First-principles data

SCAN+rVV10 predicts that a neutral native In interstitial (In_i) in intermetallic ZrPdIn2 (space group P4/mmm) (32-atom cell, μi = μi(pure element)) (remark: doubtful: it includes the strain energy of another functional's geometry) has a defect formation energy of 4.10 eV.